| compound | space group | system | method | remark | result |
|---|---|---|---|---|---|
| zinc-blende indium phosphide | F4̄3m, #216 | oxygen–silicon defect pair (O_P–Si_In), charge +1, spin 1/2, about Cs symmetry, nucleus: Si with 1 O at 1.62 Å and 3 P at 2.30 to 2.37 Å, part of the defect, 4.22 Å from the atom with the most spin | PBEsol on HSE06 geometries | this charge is never the stable one | atomic spin population (Voronoi partitioning) 0.015 electrons |
| hexagonal lanthana | P3̄m1, #164 | substitutional yttrium impurity at the lanthanum site (Y_La), charge -1, spin 1/2, about Cs symmetry, nucleus: La with 7 O at 2.37 to 2.90 Å, 3.73 Å from the atom with the most spin, mean of 2 alike | HSE06 | the defect's images may have set the spin's place | atomic spin population (Voronoi partitioning) 0.075 electrons; local p-channel spin population (PAW-sphere projection) 0.002 electrons; d-orbital spin population in the atom's PAW sphere 0.033 electrons; f-projected spin magnetization within the atom's PAW sphere 0.009 electrons |
| 4H-silicon carbide | - | arsenic–chlorine defect pair (As_Si–Cl_C), 4H polytype, charge -1, spin 1/2, on the hexagonal site of C and the hexagonal site of Si, about C1 symmetry, nucleus: Si with 3 C at 1.83 to 1.84 Å and 1 Cl at 2.40 Å, with the most spin | r2SCAN on HSE06 geometries | - | atomic spin population (Voronoi partitioning) 0.284 electrons |
| rutile tin dioxide | P4₂/mnm, #136 | aluminum–aluminum defect pair (Al_Sn–Al_Sn), charge 0, spin 1, about C1 symmetry, nucleus: Sn with 6 O at 2.05 to 2.21 Å, 2.21 Å from the atom with the most spin | HSE06 | - | atomic spin population (Voronoi partitioning) -0.007 electrons; s-orbital spin population in the atom's PAW sphere -0.004 electrons; local p-channel spin population (PAW-sphere projection) -0.007 electrons; d-orbital spin population in the atom's PAW sphere -0.002 electrons; f-projected spin magnetization within the atom's PAW sphere 0.001 electrons |
| wurtzite aluminum nitride | P6₃mc, #186 | calcium–calcium defect pair (Ca_Al–Ca_Al), charge -1, spin 1/2, about Cs symmetry, nucleus: Al with 4 N at 1.87 to 1.90 Å, 4.5 Å from the atom with the most spin, mean of 2 alike | PBEsol on HSE06 geometries | - | atomic spin population (Voronoi partitioning) 0.005 electrons |
| beta-silicon nitride | - | substitutional rhenium impurity at the silicon site (Re_Si), charge +2, spin 1/2, about Cs symmetry, nucleus: Re with 4 N at 1.84 to 1.87 Å, part of the defect and with the most spin | r2SCAN on HSE06 geometries | - | atomic spin population (Voronoi partitioning) 0.643 electrons |
| polar orthorhombic hafnia | Pca2₁, #29 | nitrogen–titanium defect pair (N_O–Ti_Hf), charge 0, spin 1/2, on the O site with 3 Hf at a mean 2.10 Å, about C1 symmetry, nucleus: Hf with 6 O at 2.03 to 2.24 Å and 1 N at 2.26 Å, 2.26 Å from the atom with the most spin | DD-PBE0 on HSE06 geometries | this charge is never the stable one; the electron may be partly the host's own | atomic spin population (Voronoi partitioning) -0.005 electrons |
| B4 zinc oxide | - | copper–sulfur defect pair (Cu_Zn–S_O), charge +2, spin 1/2, about C1 symmetry, nucleus: Zn with 4 O at 1.91 to 2.03 Å and 1 Cu at 2.59 Å, 2.59 Å from the atom with the most spin | DD-PBE0 on HSE06 geometries | - | atomic spin population (Voronoi partitioning) 0.005 electrons |
| cubic yttria | - | hydrogen–hydrogen defect pair (Hᵢ–Hᵢ), charge -1, spin 1/2, about C3 symmetry, nucleus: Y with 6 O at 2.26 to 2.32 Å and 1 H at 2.46 Å, 2.46 Å from the atom with the most spin, mean of 3 alike | PBEsol on HSE06 geometries | this charge is never the stable one | atomic spin population (Voronoi partitioning) -0.001 electrons |
| IGZO | P2/m, #10 | substitutional cobalt impurity at the gallium site (Co_Ga), Ga and Zn ordered in rows, charge -1, spin 3/2, about Cs symmetry, nucleus: Zn with 4 O at 1.94 to 2.01 Å, 3.31 Å from the atom with the most spin, mean of 2 alike | HSE06 | - | atomic spin population (Voronoi partitioning) 0.003 electrons; s-orbital spin population in the atom's PAW sphere 0.001 electrons; local p-channel spin population (PAW-sphere projection) 0.001 electrons; d-orbital spin population in the atom's PAW sphere 0.001 electrons |
| Si2N2O | Cmc21 | Cr on Si's site, charge 0, spin 1, about C1 symmetry, nucleus: Si with 1 O at 1.62 Å and 3 N at 1.71 to 1.73 Å, 3.0 Å from the atom with the most spin | HSE06 | - | atomic spin population (Voronoi partitioning) 0.006 electrons; s-orbital spin population in the atom's PAW sphere 0.002 electrons; local p-channel spin population (PAW-sphere projection) 0.004 electrons; d-orbital spin population in the atom's PAW sphere 0.001 electrons |
| diamond cubic silicon | - | indium–selenium defect pair (In_Si–Se_Si), charge 0, spin 1/2, about C3v symmetry, nucleus: Si with 3 Si at 2.34 Å and 1 Se at 2.48 Å, with the most spin, mean of 3 alike | HSE06 | probably depends on the cell's size | atomic spin population (Voronoi partitioning) 0.121 electrons; s-orbital spin population in the atom's PAW sphere 0.004 electrons; local p-channel spin population (PAW-sphere projection) 0.040 electrons; d-orbital spin population in the atom's PAW sphere 0.001 electrons |